First-principles data

CaSr2Ba8 in P-1, neutral Ba vacancy (next to 7 Ba and 1 Sr), 33-atom cell, from the pure elements / PBEsol / formation energy 0.90 eV